Computed values

DFT-HSE06 gives Nb at the vanadium position (Nb_{V}) in cubic francium vanadium nitride (FrVN2) [No. 227] (on 1 of 8 sublattice sites) a substitution energy E_sub of -0.3 eV.